DFT results

formula & space group & system & theory & remark & result \\
\hline
hafnium monosilicide & Pnma & Si_Hf-V_Hf pair & RPBE & not checked against measurements & pair binding energy for Hf vacancy and Si on Hf's site (energy cost of separating the pair) 0.04 eV \\
the reaction Ru(acac)2(CO)2* → Ru(CH3C(O)CHC(CH2)O)(acac)(CO)2* + H* on Ru(10-15) & - & acac: acetylacetonate & r2SCAN+rVV10//rev-vdW-DF2 & this method puts whole depositions too far uphill & ΔE_r (each adsorbed species calculated separately) -2.36 eV \\
gas-phase dissociation iPr-fmd⁻ → (CH3)2CHNCHN + iPr⁻ & - & parent molecule: the neutral radical of the N,N'-diisopropylformamidinato ligand & ωB97M-V//ωB97X-D3(BJ) & not checked against measurements & E_diss at 0 K 5.51 eV \\
TMIn on the bare InP(110) surface & - & coverage 0.68 per nm², intact & r2SCAN+rVV10 & partly dissociated, with a bond stretched by over 18%; at best metastable, as a reacted form is lower in r2SCAN+rVV10 & substrate deformation energy E_def,sub 0.57 eV; molecular deformation energy on adsorption 2.28 eV; interaction energy of adsorbate and substrate frozen in their adsorbed geometries -4.36 eV; nonlocal vdW term of the adsorption energy -0.38 eV \\
gas-phase dissociative ionization e⁻ + SH(OMe) → SH + OCH3⁺ (rearranged) + 2 e⁻ & - & - & CCSD(T)//ωB97X-D3(BJ) & not checked against measurements & thermochemical threshold E_th(0 K) 9.68 eV \\
wurtzite AlN with Mg on 16.7% of the cation sites and Zr on 16.7% of the cation sites & - & (0001) film at +2% biaxial strain, one quasi-random Al32Mg8Zr8N48 cell & r2SCAN & the same calculation in r2SCAN+rVV10 missed its lab check & electromechanical coupling coefficient k_t² 27.0 % \\
the reactant complex of the gas-phase reaction WF6 + Si(NH2)(OSiH3)3 → W(NHSi(OSiH3)3)F5 + HF & - & singlet; second reactant: a molecular model of an amino group on oxide; surface modeled: silicon oxynitride & PBE0-D3(BJ)//ωB97X-D3(BJ) & not checked against measurements & 298 K enthalpy referenced to the isolated reactants -31.7 kJ/mol \\
gaseous GeHBr & - & name: bromogermylene & binary-encounter-Bethe (BEB) theory on Hartree-Fock orbitals with an ωB97M-V threshold & not checked against measurements & total ionisation cross section σ_ion for 70 eV electrons 8.27 Å²; total ionisation cross section σ_ion for 100 eV electrons 7.57 Å²; total ionisation cross section σ_ion for 200 eV electrons 5.50 Å²; total ionisation cross section σ_ion for 500 eV electrons 3.01 Å²; total ionisation cross section σ_ion for 1000 eV electrons 1.77 Å² \\
wurtzite AlN with 16.7% Zn and 16.7% Hf on the cation sublattice & - & (0001) film at +2% biaxial strain, one quasi-random Al32Zn8Hf8N48 cell & LDA & not checked against measurements & √(C_33^D/ρ) 7.17 km/s \\
wurtzite gallium nitride & - & N interstitial, charge +3, atom: Ga with 3 N at 1.87 to 1.88 Å, 2.5 Å from the defect & PBEsol ΔSCF on r2SCAN geometries & such values missed their lab check, which had only other elements & binding-energy shift of the Ga 2p photoemission peak from its position in the defect-free material 1.95 eV \\
encounter complex for gas-phase formation of Ti(N(CH3)2)Br3 and SiH3Br from TiBr4 and SiH3N(CH3)2 by ligand exchange & - & singlet & ωB97X-D3(BJ) & - & length of the Ti–Br bond that is cleaved in the reaction 2.37 angstrom; Ti-Br MBO (bond broken on reaction) 1.07; length of the Si–N bond that is cleaved in the reaction 1.81 angstrom; Si-N MBO (bond broken on reaction) 0.82; titanium–nitrogen distance for the bond that the reaction forms 2.33 angstrom; titanium-nitrogen bond order from Mayer analysis for the bond that the reaction forms 0.37 \\
amorphous HfO2 with 6.7 F per nm² & - & reaction F* + aniline → NHPh* + HF, 1.19 nm² cell & r2SCAN+rVV10 & one patch of a glass that a learned potential made; the slab has a lower form & atoms-in-molecules (AIM) charge of the reacting Hf atom at the transition state 2.80 e; atoms-in-molecules (AIM) charge of the reacting F atom at the transition state -0.73 e; atoms-in-molecules (AIM) charge of the reacting N atom at the transition state -1.33 e; atoms-in-molecules (AIM) charge of the reacting H atom at the transition state 0.75 e \\